Calculated properties

polar Pca2_1 ZrO2(001) slab between the (110) faces of two molybdenum electrodes shorted together, 8 cation planes thick, bcc Mo strained to fit the film, abrupt single-domain model, polarization counted from cubic fluorite, with 1/2 H added for each outermost cation at its top interface, polarized toward the top interface, at the interface that the polarization points toward
functional: r2SCAN+rVV10
remark: not checked against measurements; the film reconstructed here
distance between the film's outermost cation plane and the first electrode plane: 2.60 Å
buckling Δz of the first electrode plane: 0.28 Å
total Bader charge in the interface-side half of the electrode slab: 1.80 e/nm²
mean Bader charge q_Bader of the film's outermost H: -0.50 e
mean Bader charge q_Bader of the film's outermost O: -1.27 e
signed distance from the film's outermost cation plane to its outermost hydrogen atom (outward positive): 1.36 Å

the reaction Si2H6* → 2 SiH3* on Rh(211) precovered with 1.7 hfac per nm², 1.78 nm² cell, hfac: hexafluoroacetylacetonate
functional: RPBE//rev-vdW-DF2
remark: not checked against measurements; an adsorbed state may be short-lived; only a state on top of the layer, and a chemisorbed one may have been missed; it may split as it lands; the layer has a lower arrangement that the search missed; the search may have missed a lower arrangement of the layer
energy change of the surface reaction, each species adsorbed on its own: -3.85 eV

single Mn adatom on free-standing pristine monolayer h-BN under 6% biaxial tensile strain, TS for passing through the sheet
functional: r2SCAN+rVV10
sheet deformation energy: 6.35 eV

hafnium disilicide (space group Cmcm, orthorhombic), freestanding nanowire (growth direction [100], diameter 0.47 nm), 4 atoms per unit cell, composition HfSi3
functional: PBEsol on rescaled r2SCAN geometries
DOS at E_F: 0.471 states/(eV atom)

β-gallium oxide (space group C2/m, monoclinic), Au(Ga) center, charge +1, spin 1/2, on the Ga site with 6 O at a mean 2.00 Å, about C1 symmetry, nucleus: O with 3 Ga at 1.87 to 2.05 Å and 1 Au at 2.25 Å, 2.25 Å from the atom with the most spin
functional: r2SCAN on HSE06 geometries
remark: in a test radical the isotropic part was over 25% off the all-electron value
Fermi contact hyperfine coupling a_iso of ¹⁷O: -83.1 MHz
anisotropic ¹⁷O hyperfine coupling constant b (A∥ = a + 2b): -32.5 MHz

chlorinated monoclinic HfO2(-111), with 2.3 terminal Cl and 6.9 bridging Cl per nm², recoil ejection of HfCl3 from the surface, kick along the outward normal to the group HfCl3 as a whole with ligands that it shared with its neighbours, which has 4 Hf-O and 5 Cl-Hf bonds to the surface and whose Hf lies 2.16 Å below the highest atom, 1.31 nm² cell at 0 K
functional: PBEsol on r2SCAN geometries
remark: not checked against measurements
neutral HfCl3 removal energy at frozen geometry: 14.93 eV

Ti2AlN (space group P63/mmc, hexagonal), MAX phase, (0001)[2-1-10] shear, other stresses relaxed
functional: DFT-r2SCAN
shear stress based on instantaneous area at a shear strain γ of 15.4%: 14.5 GPa
shear stress based on instantaneous area at a shear strain γ of 17.5%: 14.1 GPa
shear stress based on instantaneous area at a shear strain γ of 21%: 7.47 GPa

amorphous phase of In-Ga-Zn-O with 3:2:1 cation stoichiometry, O atom (bonded to 2 In and 2 Ga; 2.69 Å from the defect) at an O vacancy (charge 0; the missing O was bonded to 2 In and 2 Ga; nearest metals Ga at 1.7 Å, Ga at 1.8 Å, In at 2.0 Å, In at 2.4 Å and In at 3.5 Å)
functional: HSE06 on r2SCAN geometries
remark: such values missed their lab check; a learned potential made the glass; includes a lasting rearrangement of the glass
C_Q(¹⁷O): -3.56 MHz

amorphous phase of In-Ga-Zn-O with 4:1:1 cation stoichiometry, O atom (bonded to 3 In and 1 Zn; 2.86 Å from the defect) at an O vacancy (charge +2; the missing O was bonded to 2 In and 1 Zn; nearest metals In at 2.3 Å, Zn at 2.4 Å, In at 2.6 Å, Zn at 2.9 Å and In at 3.1 Å)
functional: DFT-r2SCAN
remark: such values missed their lab check; a learned potential made the glass
C_Q(¹⁷O): -1.72 MHz
asymmetry parameter of the nuclear quadrupole interaction: 0.62

MoSi2 (C11b) (211) twin boundary with Si on Mo sites, occupying an Mo lattice site 1.1 Å away from the interface plane, one antisite in 0.85 nm²
functional: DFT-r2SCAN
remark: not checked against measurements; the antisite atom relaxes over 1 Å off that site
E_seg vs. substitutional solute in bulk MoSi2 (E_seg < 0: segregation favored): -2.23 eV

reaction Ni(iPr-amd)2* + H* → Ni(iPr-amd)* + HiPr-amd* on Al-terminated NiAl(100), HiPr-amd: N,N'-diisopropylacetamidine, iPr-amd: N,N'-diisopropylacetamidinate
functional: harmonic transition-state theory on optB88-vdW//rev-vdW-DF2
remark: the same calculation in rev-vdW-DF2 missed its lab check on barriers; an adsorbed state has a lower form, perhaps behind a barrier; the path may rise further; a lower minimum lies just before the saddle; only an estimate, as no saddle converged
200 °C forward rate constant per site at unit coverages, log10(k/s⁻¹): 13.0
300 °C forward rate constant per site at unit coverages, log10(k/s⁻¹): 13.0
400 °C forward rate constant per site at unit coverages, log10(k/s⁻¹): 12.6

β-silicon nitride, Hf(Si)-O(N) pair, charge 0, spin 1/2, on the N site with 3 Si at a mean 1.73 Å, about Cs symmetry, nucleus: Si with 1 O at 1.70 Å and 3 N at 1.70 to 1.71 Å, 3.29 Å from the atom with the most spin
functional: DFT-HSE06
remark: this charge is never the stable one; the isotropic part lacks core polarization
A_iso(²⁹Si): -10.5 MHz
silicon-29 dipolar hyperfine coupling constant (A∥ − A_iso)/2: -0.92 MHz

otherwise clean InAs(110), reaction PH2* → PH* + H* (decomposition of an adsorbed fragment; the group's H moves to a surface As atom that is three or more bonds from its site) at two bonded surface atoms (In-PH2 and As-H), 1.57 nm² cell
functional: transition-state theory on rev-vdW-DF2//r2SCAN+rVV10
remark: r2SCAN+rVV10 missed its lab check on barriers; the surface rearranged as it relaxed
base-10 logarithm of the barrier-crossing rate constant in s⁻¹ at 400 °C: 1.8
base-10 logarithm of the barrier-crossing rate constant in s⁻¹ at 550 °C: 3.5
base-10 logarithm of the barrier-crossing rate constant in s⁻¹ at 700 °C: 4.7

dititanium nitride (space group P42/mnm, tetragonal), bound Cl–vacancy pair, with the vacancy on the Ti site,, chlorine with 5 Ti and 4 N in its coordination shell
functional: DFT-r2SCAN
remark: not checked against measurements; the lowest interstitial has a host atom off its site, which may take a high barrier to reach; in the undisturbed crystal it would dissolve less, bind to vacancies more strongly and perhaps move faster
interstitial Cl–vacancy binding energy without zero-point correction (positive = attractive): 2.53 eV
interstitial Cl–vacancy binding energy including zero-point energy (positive = attractive): 2.54 eV

substitutional Zn on the W site in amorphous Ru46W28N26, averaged over sites
functional: DFT-r2SCAN
remark: a learned potential made the glass
net Bader charge of Zn: 0.62 e
Bader region volume of the Zn atom: 11.2 Å³
local moment on the Zn atom: 0 μB
nearest-neighbour distance from Zn: 2.09 Å

amorphous Ga-Zn oxide (Ga:Zn = 2:1), 13 O atoms (those within 4 Å of the defect) at an O vacancy holding one H (charge -1; as H on metal; the missing O was bonded to 3 Ga; nearest metals Ga at 1.5 Å, Ga at 1.7 Å, Ga at 2.1 Å, Zn at 3.6 Å and Ga at 3.6 Å)
functional: DFT-r2SCAN
remark: not checked against measurements; a learned potential made the glass; metals trap two of the electrons; without the cell's charged background, about 0.2 eV higher per unit of positive charge
site-averaged initial-state O 1s CLBE shift relative to the same sites without the defect: -0.19 eV

initially bare Si(111), with adatoms and rest atoms (2×2), after adsorbing 2.6 I per nm², 1.53 nm² cell
functional: r2SCAN+rVV10
remark: a rebuilt layer, which a real surface needn't reach; this method missed its lab check on level shifts
valence band maximum of the slab's upper half relative to vacuum: -4.94 eV
LUMO energy of the top half of the slab with respect to the vacuum level: -4.35 eV

aqueous-phase reaction of HF2⁻/NH4⁺ with the low-k OSG model cluster Si(OSiH3)(CH3)2–OSiH3 that breaks the Si–O bond, 3 additional explicit water molecules, 1 M preassociated etchant, alternative associative pathway, not the lowest path found
functional: ωB97M-V/SMD//B3LYP-D4
remark: this method missed its lab check
largest free energy barrier at 25 °C measured from the reactants or any preceding minimum: 81.1 kJ mol⁻¹

niobium arsenide (space group I41md, tetragonal), free-standing (001) nanofilm (thickness 2.95 nm), asymmetric slab of 20 atomic layers, ordered F adlayer (8.3 atoms/nm²) on the Nb-terminated top surface
functional: RPBE on rescaled r2SCAN geometries
Fermi-level DOS normalized per conductor atom: 0.276 states/(eV atom)

an O vacancy near the interface of amorphous La2O3 on amorphous HfO2, 0.5 Å into the amorphous La2O3 from interface 1, total charge 0, reaction: the O vacancy + H2 → 2 H on its cations
functional: RPBE
remark: one path at one site in one model; the start was held apart, and is no minimum; the H2 is bound to the site; not checked against measurements
initial-state energy relative to the isolated neutral site and gas-phase H2: 0.71 eV

theta-alumina, molybdenum interstitial migration, path: the lowest for long-range travel along one line, charge +2
functional: DFT-HSE06
remark: a rival form or path lies close; the supercell may bias an open shell's anisotropy; not checked against measurements
lowest principal value of the elastic dipole difference, saddle point minus orientation-averaged ground state (positive = expansive): -28.3 eV
middle eigenvalue of ΔP = P_saddle − ⟨P_ground state⟩, with ⟨ ⟩ the average over orientations (positive for lattice expansion): 7.2 eV
highest principal value of the activation elastic dipole tensor (saddle point minus orientation-averaged ground state, positive for expansion): 24.8 eV

2H-WSe2 (space group P63/mmc) with Zr replacing 4.17% of the W atoms (6.7×10²⁰ cm⁻³), periodically doped bulk layered solid, neutral dopants, cell held at the pristine r2SCAN+rVV10 size and shape, no spin-orbit interaction
functional: TASK on r2SCAN+rVV10 geometries
remark: not checked against measurements; its carriers are neither clearly free nor bound; the valence band edge is ill-defined
shift caused by doping in the lowest of the levels split from the top of the valence band: -0.549 eV
weight of the lowest split VBM level in the spectral function: 14 %
energy of the second-lowest VBM-derived level in the doped crystal relative to the undoped VBM: 0.152 eV
spectral weight w of the second-lowest-lying state split from the VB edge: 84 %

wurtzite gallium nitride, As(N)-P(N) pair, lowest-energy structure taken separately for each charge
functional: DFT-r2SCAN
remark: not checked against measurements
transition level ε(2+/+) measured from the VBM: 0.38 eV
linear pressure coefficient of ε(+2/+1) − E_VBM: 6 meV/GPa
pressure coefficient of the (+2/+1) transition level relative to the conduction band, as depth below the CBM: 30 meV/GPa

Sb_2/(2×2)-O/Ru(0001) (θ_O = 0.25 ML, O at hcp sites)
functional: r2SCAN+rVV10
remark: the slab's magnetism may be an artefact; this method missed its lab check; reactions weren't searched for, so a lower one may exist
ΔE (surface-bond-breaking vs lowest-energy intact configuration): -0.25 eV

Ga on Si's site near the interface of SiO2 on the polar faces of Al0.25Ga0.75N, 5.8 Å into the amorphous SiO2 from interface 2, the N face, (000-1), of Al0.25Ga0.75N against SiO2, at a site bonded to 4 O
functional: DFT-r2SCAN
remark: one site in one model; includes a wider rearrangement of the stack; involves a charge at which the stack's own anions bond to each other; the same calculation in HSE06 missed its lab check
Fermi level position above the Al0.25Ga0.75N VBM where the stable charge state changes between +1 and -1: 0.12 eV

fluorinated rutile SnO2(110) surface with F coverage of 9.3 nm⁻², reaction Sn* + 4 F* + 2 Zn(C2H5)2(g) → Sn vacancy + SnF2(C2H5)2(g) + 2 ZnF(C2H5)(g) at a top Sn atom (originally bonded to 5 O and 1 F), in-plane supercell area: 1.29 nm2
functional: RPBE//r2SCAN+rVV10
remark: r2SCAN+rVV10 missed its lab check on which materials etch; sensitive to the slab's thickness
overall reaction energy, normalised to the number of atoms removed: 1.20 eV

gaseous CH2OMe, name: methoxymethyl radical
functional: binary-encounter-Bethe (BEB) theory on G0W0 levels//ωB97X-D3(BJ)
remark: not checked against measurements
energy of the electron-impact ionisation cross-section maximum: 80 eV

gaseous B(NH2)(NHtBu)2⁺, doublet, cation of: aminobis(tert-butylamino)borane
functional: ωB97X-D3(BJ)
minimum B–N distance between central atom and ligand: 1.400 Å
center-to-ligand d_max(B–N): 1.467 Å
minimum N-B-N angle: 109 degrees
θ_max(N–B–N): 126 degrees

α-cristobalite SiO2(101) with a single-silanol density of 4.9 nm⁻², band of the bend of OH bonded to Hf and Si (one mode per cell) at the reacting site after the step B-O-H* + HfCl4 → B-O-HfCl3* + HCl (earlier: BCl3 binds at O-H and loses Cl as HCl, then H2O replaces the grafted group's Cl with OH, releasing HCl (twice)), slab model with a cell area of 1.6 nm²
functional: DFT-PBEsol
remark: not checked against measurements; the product may have lower forms; rough, from few k-points
in-plane IR intensity per cell (x + y): 100 km/mol

Ir Σ5 (001) twist GB (fcc) with Mg, 0.74 nm² per solute atom
functional: DFT-PBEsol
remark: only its sign in r2SCAN was checked against measurements
ΔW_sep per solute atom (Rice-Wang), solute at the most stable site of either fracture surface, negative for embrittlement: -0.79 eV

the aqueous half-reaction [TiCl3(OH)(H2O)2] + H⁺ + e⁻ ⇌ [TiCl3(H2O)3]
functional: ωB97M-V/C-PCM//B3LYP-D4 with no outer waters
remark: the same calculation in ωB97M-V/SMD missed its lab check
standard electrode potential vs SHE: 0.51 V

Pd2Al3 (space group P-3m1, trigonal), D5₁₃, tension along [10-10] with the transverse and shear stresses relaxed to zero
functional: DFT-r2SCAN
lowest phonon frequency at 15% tensile strain (small-supercell wavevectors, translational modes excluded, negative if imaginary): 1.44 THz